As• defect bonded to one each of Al, Ga and In near the Al$_{2}$O$_{3}$/In$_{0.5}$Ga$_{0.5}$As(001) (As-terminated) interface, 1.1 Å into the In0.5Ga0.5As from interface 1, the upper As-terminated (001) face of In0.5Ga0.5As against Al2O3, total charge -1, reaction: As-H + H in a bond of the channel → bare As + H2 by r2SCAN + transition-state theory with a kT/h prefactor (remark: one path at one site in one model; the bonds that change differ from those named; the H2 is bound to the site; not checked against measurements) => log10 of the zero-point-energy-corrected forward reaction frequency in Hz (s⁻¹) at 125 °C -3.1, log10 of the zero-point-energy-corrected forward reaction frequency in Hz (s⁻¹) at 400 °C 3.7
PtAl$_{2}$ (Fm$\bar{3}$m), substitutional Pt on the Al sublattice paired with a single Al vacancy by DFT-r2SCAN (remark: not checked against measurements; its lowest form is 2 × Al vacancy plus Pt interstitial) => binding energy of the complex (> 0 is attractive) for 2 × Al vacancy and Pt interstitial 0.68 eV